Computed values

Crystal & Space group & Theory & Result \\
\hline
SrIrO4 & P21/c & DFT (r2SCAN) & magnetization M 0.0 Bohr magnetons per atom \\
Ga$_2$FeMn & I4/mmm, tetragonal & DFT (r2SCAN) & V/N 13 Å^3/atom \\